DFT results

When Hg3SeTe2 [Cm] (Cm order) is calculated with SCAN+rVV10 (remark: doubtful: it includes the strain energy of another functional's geometry), the energy relative to the ordered Cc structure is 3.511 meV per atom.